Simulation summary

formula & space group & functional & separation of the closest pair of atoms [Å] \\
\hline
Ta2TiC3 & C2/m & DFT (PBEsol) & 2.162 \\
Co$_2$GeS$_2$Se & P2$_1$, no. 4 & DFT (PBEsol) & 2.169 \\
ordered Hf$_{0.5}$Zr$_{0.5}$N & C2/m, no. 12 & DFT (PBE) & 2.257 \\
BiS$_2$ & C2/m, no. 12 & r2SCAN meta-GGA & 2.055 \\
AlBNP & Cm, no. 8 & DFT (PBEsol) & 1.560 \\
Nb$_3$TaAsP$_3$ & Cm, no. 8 & DFT (PBE) & 2.539 \\
theta-Al$_2$O$_3$ & - & DFT-LDA & 1.751 \\
Bi$_2$In$_2$Ni$_3$ & C2/m, no. 12 & r2SCAN meta-GGA & 2.596 \\
Sc$_2$MgGeO$_6$ & P2$_1$/c, no. 14 & r2SCAN meta-GGA & 1.860 \\
Li2Ag5 & C2/m & DFT (PBE) & 2.793 \\
AlIn$_2$As$_3$ & Cc, no. 9 & DFT (PBE) & 2.484 \\
CoRuSi$_2$ & P2$_1$, no. 4 & DFT (PBEsol) & 2.305 \\